Calculated properties

Compound & System & Theory & Al-H distance in the transition state (breaking bond) [Å] & Magnitude of the transition state's imaginary frequency (rigid slab) [cm-1] & Net Bader charge on the adsorbate in the transition state [e] & Zero-point correction to the forward barrier [eV] \\
\hline
reaction AlH3(N(CH3)3)* → AlH2(N(CH3)3)* + H* on Al-terminated θ-CuAl2(001) precovered with 0.5 iPr-amd per nm² & 1.83 nm² cell, iPr-amd: N,N'-diisopropylacetamidinate & rev-vdW-DF2 & 2.83 & 307 & -1.10 & -0.10 \\